First-principles data

formula, system, method, remark, average Z*_Born(N) for directions perpendicular to c [e], mean Z*_zz of N (z ∥ c) [e]
Mg-Ti co-doped wurtzite AlN with 8.33% Mg and 8.33% Ti on the cation sites, "(0001) film, biaxial strain ε = +2%, one quasi-random cation arrangement in an Al40Mg4Ti4N48 cell", r²SCAN+rVV10, -, -2.59, -2.82
Zn-Si co-doped wurtzite AlN with 8.33% Zn and 8.33% Si on the cation sites, "(0001) film, biaxial strain ε = +3%, one quasi-random cation arrangement in an Al40Zn4Si4N48 cell", r²SCAN+rVV10, -, -2.55, -2.73
"Al0.75Sc0.25N (wurtzite), Si content 6.25% of cation sites, compensating cation vacancies 2.08% of cation sites", "(0001) film, biaxial strain ε = 0%, one quasi-random cation arrangement in an Al32Sc12Si3N48 cell", r²SCAN+rVV10, -, -2.70, -2.85
Li-Nb co-doped wurtzite GaN with 16.7% Li and 16.7% Nb on the cation sites, "σ = 0, single SQS configuration, Ga32Li8Nb8N48", r²SCAN+rVV10, "the gap is narrow, which makes responses unsure", -2.71, -2.94
B-Lu co-doped wurtzite AlN with 16.7% B and 16.7% Lu on the cation sites, "σ = 0, single SQS configuration, Al32B8Lu8N48", r²SCAN+rVV10, -, -2.64, -2.79
Mg-Ta co-doped wurtzite AlN with 16.7% Mg and 8.33% Ta on the cation sites, "(0001) film, biaxial strain ε = +2%, one quasi-random cation arrangement in an Al36Mg8Ta4N48 cell", r²SCAN+rVV10, -, -2.56, -2.78
Ca-Zr co-doped wurtzite AlN with 8.33% Ca and 8.33% Zr on the cation sites, "(0001) film, biaxial strain ε = +2%, one quasi-random cation arrangement in an Al40Ca4Zr4N48 cell", r²SCAN+rVV10, -, -2.65, -2.85
wurtzite Al0.67Sc0.33N with La on 8.33% of the cation sites, "(0001) film at +3% biaxial strain, one quasi-random Al28Sc16La4N48 cell", r²SCAN+rVV10, -, -2.89, -3.10